First-principles data

1. N_2O≡Si• dangling bond with added Cl, near the Si2N2O/Si(001) interface, 3.4 Å into the amorphous Si2N2O from interface 2: HSE06 hybrid DFT (remark: one site in one model; the site was built around H, so may be tight; a lower structure may be missing; not checked against measurements) energy released on binding a free Cl atom, with the defect in charge state 0 both before and after 2.47 eV, Cl detachment energy to a free atom (electron chemical potential at the Si valence band top, positive if bound) 0.68 eV, binding energy relative to an isolated Cl atom with the Fermi level at Si midgap (positive = bound) 1.24 eV, E_bind (isolated Cl atom reference, E_F = E_CBM(Si), > 0 if bound) 1.81 eV
2. Ga dangling bond (backed by two As and one O) with added Cl near the interface of Al2O3 on Ga-terminated GaAs(001), 0.7 Å into the GaAs from interface 1, the upper cation-terminated (001) face of GaAs against Al2O3: HISS (remark: one site in one model; the site was built around H, so may be tight; a lower structure may be missing; the passivant also bonds to other atoms; not checked against measurements) energy released on binding a free Cl atom, with the defect in charge state 0 both before and after 3.62 eV, binding energy relative to an isolated Cl atom (positive if bound) with the Fermi level at the valence band maximum of GaAs 2.22 eV, energy released on binding a free Cl atom with the Fermi level in the middle of the GaAs band gap 3.03 eV, binding energy with respect to free atomic chlorine for a Fermi level at the GaAs conduction-band edge (positive means favourable) 3.26 eV
3. N vacancy with added Cl near the interface of SiO2 on the polar faces of GaN, 1.3 Å into the GaN from interface 1, the Ga face, (0001), of GaN against SiO2: HSE06 hybrid DFT (remark: one site in one model; the defect moves or rebonds away from this site; not checked against measurements) energy released on binding a free Cl atom, with the defect in charge state +1 both before and after 1.83 eV
4. near-interfacial V_O defect with one Cl atom added, a-La2O3 on a-SiO2, 1.8 Å into the amorphous La2O3 from interface 1: r2SCAN meta-GGA (remark: one site in one model; the defect moves or rebonds away from this site; a lower structure may be missing; includes a wider rearrangement of the stack; not checked against measurements) energy required to remove the Cl atom to a free atom, with the Fermi level at the VBM of amorphous La2O3 2.00 eV, energy required to remove the Cl atom to a free atom, with the Fermi level at midgap of amorphous La2O3 3.86 eV
5. an O vacancy with added Cl near the interface of amorphous HfO2 on monolayer WSe2, 2.0 Å into the amorphous HfO2 from interface 1: HISS (remark: one site in one model; not checked against measurements) energy released on binding a free Cl atom, with the defect in charge state +1 both before and after 5.34 eV
6. regular Si-Si bond with an added Cl atom near the Si4O5N2/Si(001) interface, 1.0 Å into the Si from interface 1: HISS (remark: one site in one model; not checked against measurements) Cl detachment energy to a free atom (electron chemical potential at the Si valence band top, positive if bound) 2.63 eV, binding energy relative to an isolated Cl atom with the Fermi level at Si midgap (positive = bound) 1.93 eV
7. a Si dangling bond (backed by one Ge, one O and one Si) with added Cl near the interface of SiO2 on Si0.5Ge0.5(001) strained to Si, 0.7 Å into the Si0.5Ge0.5 from interface 2: HISS (remark: one site in one model; the site was built around H, so may be tight; a lower structure may be missing; not checked against measurements) energy released on binding a free Cl atom, with the defect in charge state 0 both before and after 2.65 eV, binding energy relative to an isolated Cl atom (positive if bound) with the Fermi level at the valence band maximum of Si0.5Ge0.5 2.44 eV, energy released on binding a free Cl atom with the Fermi level in the middle of the Si0.5Ge0.5 band gap 2.65 eV, binding energy with respect to free atomic chlorine for a Fermi level at the Si0.5Ge0.5 conduction-band edge (positive means favourable) 2.65 eV
8. regular Si-Si bond plus Cl near the nitrided-SiO2-on-Si(001) interface, 1.2 Å into the Si from interface 1: r2SCAN meta-GGA (remark: one site in one model; the defect moves or rebonds away from this site; not checked against measurements) energy released on binding a free Cl atom, with the defect in charge state 0 both before and after 1.59 eV